Computed values

p(2×1)-O/Mo(110) (0.5 ML, threefold hollow), surface Mo atom (bonded to 2 O and 10 Mo, and to Ru of the adsorbate; 1.1 Å below the adsorbate-free surface's top heavy atom) beside intact adsorbed (benzene)(1,3-cyclohexadiene)ruthenium, adsorption density 0.89 nm⁻²
functional: r²SCAN on r²SCAN+rVV10 geometries
remark: partly dissociated, with a bond stretched by over 18%; at best metastable, as a reacted form is lower
Bader charge of Mo (ground state): 0.53 e
Bader charge of Mo (with the core hole, counting its charge): 0.06 e

wurtzite AlN, interstitial Cr (Cr<sub>i</sub>) diffusion, path: the lowest for long-range travel within one plane, charge +3
functional: r2SCAN
remark: a rival form or path lies close; not checked against measurements
migration volume (positive if pressure raises the barrier): 4.0 Å³

a-SiO<sub>2</sub> slab with 4.1 surface OH per nm², reaction [C4H7O2]* + Ru(tmm)(CO)3 → [C4H7O2]Ru(tmm)(CO)2* + CO (Ru(tmm)(CO)3 = tricarbonyl(trimethylenemethane)ruthenium) at a full inhibitor layer of butanoic acid (bound by nPrCOOH + OH* → C4H7O2* + H2O; 3.4 per nm²), less one molecule per cell,, surface cell area 1.45 nm², p = 10 Pa
functional: transition-state theory on optB88-vdW//r²SCAN+rVV10
remark: not checked against measurements; an unconfirmed saddle; one patch of a glass that a learned potential made; the slab has a lower form; with estimated vibrations
log10 of the rate constant of the reaction from the adsorbed state in s⁻¹ (250 °C): -3.5

gaseous C6H4 (SMILES c1ccccc#1)
functional: ωB97M-V//ωB97X-D3(BJ)
remark: not checked against measurements
adiabatic ionization energy: 9.37 eV

polar orthorhombic (Pca21) HfO2 with B on 6.25% of the cation sites and compensating vacancies on 1.56% of the O sites, stress-free, one quasi-random Hf30B2O63 cell
functional: HSE06
remark: not checked against measurements
Hill bulk modulus: 193 GPa
Hill shear modulus: 98 GPa

zinc-blende GaP (F-43m), vacancy of P next to interstitial H, in its lowest form at each charge
functional: r2SCAN
remark: not checked against measurements
relaxation volume (charge +2, Fermi level at the valence band top): 10.0 Å³
relaxation volume (charge +2, Fermi level at the conduction band bottom): 3.9 Å³
slope of the formation energy with tensile biaxial strain in the (001) plane (charge +2, Fermi level at the valence band top): -63 meV/%
slope of the formation energy with tensile strain under uniaxial stress along [110] (charge +2, Fermi level at the valence band top, minimum over orientations): -37 meV/%
slope of the formation energy with tensile strain under uniaxial stress along [110] (charge +2, Fermi level at the valence band top, maximum over orientations): -25 meV/%

pseudomorphic Ir/ZrN(100) with a clean substrate surface
functional: PBEsol
remark: the same calculation in r2SCAN+rVV10 missed its lab check on wetting; a stack has a lower form in a 2×2 cell
energy per atom to add monolayer 2 from the unstrained bulk metal: 0.51 eV
energy per atom to add monolayer 3 from the unstrained bulk metal: -0.10 eV

a-In<sub>2</sub>O<sub>3</sub>, In atom (bonded to 6 O; 3.89 Å from the defect) at interstitial H (charge -1; as a hydroxyl; nearest metals In at 2.9 Å, In at 2.9 Å, In at 2.9 Å, In at 3.0 Å and In at 3.0 Å)
functional: r2SCAN
remark: such values missed their lab check, which had only other elements; a learned potential made the glass; it may ionize in a larger cell; metals trap two of the electrons, and in HSE06 such forms are almost never as stable as charge +1; includes a lasting rearrangement of the glass; the sign means little, as η is near 1
quadrupole coupling C_Q of ¹¹⁵In: -271 MHz
field-gradient asymmetry η: 0.90